First-principles data

- YPt2Al2 in I4/mmm: r2SCAN bulk modulus B0 136 GPa